Simulation summary

Q: What does DFT-r2SCAN give for hexagonal Ni₃Pt (space group P6₃/mmc)?
A: The mean atomic volume is 12.0 Å³/atom.

Q: What does DFT-PBEsol give for monoclinic SrPb₂SnTe₃S (space group Pm)?
A: The mean atomic volume is 32.1 Å³/atom.